At the r2SCAN level, ordered Cd0.5Hg0.5Se0.5Te0.5 (R3m, no. 160) (+3% (0001) biaxial strain, out-of-plane dimension fixed) shows a mean nearest-neighbour (NN) spacing of 2.778 Å, a min. Cd–1NN distance of 2.777 Å and a first-shell Cd bond distance (max.) of 2.885 Å.